With DSH, we obtain for P replacing O (site 4 of 8) in SrCa₃Hf₄O₁₂ [Pm, #6] (on 1 of 24 sublattice sites) (remark: doubtful) a calculated widest band gap in the vicinity of the Fermi level of 2.696 eV.